{"formula": "tetragonal Sr-Zr-Pt compound SrZrPt2", "sg": "P4/mmm", "xc": "DFT (LDA)", "volume [Å³/atom]": 20.7}